crystal & case & theory & remark & Co 2p3/2 core-level shift with respect to the substrate line [eV] & initial-state term of ΔEB(Co 2p3/2) relative to the substrate line [eV] & Co 2p3/2 core-level shift from the substrate line (final-state part only) [eV] \\
\hline
clean Co(0001) & surface Co atom (bonded to 9 Co, and to C of the adsorbate; 0.1 Å above the adsorbate-free surface's top heavy atom; one of 6 alike) beside reacted InMe3 (split into CH3In (on Co) and 2 × CH3 (on Co)), surface concentration Γ = 1.19 nm⁻² & r2SCAN ΔSCF on r2SCAN+rVV10 geometries & its lab check passed, but had no case like this; other products may be lower; about the mean of a spin-split line & -0.03 & -0.07 & 0.04 \\
clean CoSi2(111) with the surface stacking sequence Si/Co/Si & surface Co atom (bonded to 7 Si, and to S of the adsorbate; 0.3 Å below the adsorbate-free surface's top heavy atom) beside intact adsorbed BuSH, surface concentration Γ = 0.91 nm⁻² & r2SCAN ΔSCF on r2SCAN+rVV10 geometries & its lab check passed, but had no case like this & -0.15 & 0.04 & -0.19 \\